Simulation summary

At the r2SCAN level, NiB8 (P-1, No. 2) shows a ΔE vs. competing phases of 52 meV/atom. According to r2SCAN, Y2MoN3 (C2/m) has a ΔE vs. competing phases of 128 meV/atom, a cohesive energy of the solid of 6.11 eV atom⁻¹ and a density of states at the Fermi energy of 0.19 per eV per atom. At the r2SCAN level, LaTi4Pd2 (P4/nmm, No. 129) shows a ΔE vs. competing phases of 150 meV/atom, a cohesive energy of the solid of 4.70 eV atom⁻¹ and a density of states at the Fermi energy of 0.98 per eV per atom. At the r2SCAN level, CsMg(BF4)3 (R-3) shows a ΔE vs. competing phases of 0 meV/atom.